Computed values

compound; symmetry; case; method; remark; result
monoclinic Zr2WHfSi4; Pm, no. 6; -; PBEsol; -; E_form -0.7 eV per atom
hexagonal W3TaC2; P6_3/mmc, no. 194; at 12 GPa; PBEsol; -; atomic volume 12 Å^3/atom
rhombohedral Ge13Si; R3m, no. 160; -3% biaxial strain in the (10-10) plane; PBEsol0; -; calculated smallest direct gap 1.151 eV
rhombohedral GaSb (gallium(III) antimonide); R-3m, no. 166; -; PET-OMat-S (machine-learned potential); -; atomic volume 30 Å^3/atom
trigonal Bi2Ag3; P-3m1, no. 164; -; PW91; -; density of electronic states g(E) within roughly 0.2 eV on either side of the Fermi level 0.432 states/eV per atom
monoclinic Nb4Ta4As3P5; Pm, no. 6; -; PBE; -; E_form -0.9 eV per atom
spinel cadmium gallium oxide; Fd-3m, no. 227; -0.5% biaxial strain in the (001) plane; PBEsol; -; "minimum optical phonon frequency ω_min at the Γ point (imaginary modes negative) 128.8 cm⁻¹; orientationally averaged electronic relative permittivity ε_r,∞ 4.583; mean long-wavelength refractive index 2.141"
half-Heusler PtTiGe; F-43m, no. 216; +1% biaxial strain in the (111) plane, other dimensions held; PBE; without LO-TO splitting; highest phonon wavenumber at q = 0 (without LO–TO splitting) 230 cm⁻¹
monoclinic ScLuSi2Se7; C2, no. 5; at 8 GPa; r2SCAN; -; atomic volume 23 Å^3/atom
Ta2Nb3N5; R-3m; -; PBE; -; E_form -0.9 eV per atom
InCl3 (indium trichloride); -; 2D form; PBE; -; calculated E_g 3.8 eV
hexagonal WReS4; P-6m2, no. 187; on the lattice of TaWS4; PBE+D3(BJ); -; "mean nearest-neighbour distance 2.408 Å; average nearest-neighbor distance at the 6-coordinate Re site 2.389 Å"